{"formula": "CsCl-type InRh", "sg": "Pm-3m", "case": "under uniaxial strain of +1% in the [111] direction", "xc": "PBEsol+SOC", "density of states within about 0.2 eV of the Fermi level [states/eV per atom]": 0.628, "mean Fermi velocity [10⁵ m/s]": 3.745}
{"formula": "Nb3Si2", "sg": "P4/mbm", "case": "15 GPa", "xc": "DFT-LDA", "remark": "doubtful: the average over energy may be far from the value at the Fermi level itself, and can even change the other way", "density of states within about 0.2 eV of the Fermi level [states/eV per atom]": 0.683}
{"formula": "Cu3Cr", "sg": "Pmmn", "xc": "GGA-PBEsol", "density of states within about 0.2 eV of the Fermi level [states/eV per atom]": 0.565, "largest spin moment on one atom [μB]": 2.903}
{"formula": "ScY6GaN8", "sg": "P3m1", "xc": "mBEEF", "electron effective mass [electron masses]": 0.61}
{"formula": "NiIrCu6", "sg": "P4/mmm", "case": "+2% biaxial strain in the (001) plane", "xc": "WC", "density of states within about 0.2 eV of the Fermi level [states/eV per atom]": 0.665}
{"formula": "Ga3InAsSb3", "sg": "Amm2", "xc": "Hartree-Fock", "remark": "doubtful", "theoretical band gap [eV]": 5.8}
{"formula": "AlHgCuSe3", "sg": "Cm", "xc": "MS2", "volume [Å³ per atom]": 24}
{"formula": "Sn2La2Ge", "sg": "Cmcm", "xc": "r²SCAN", "density of states within about 0.2 eV of the Fermi level [states/eV per atom]": 0.648}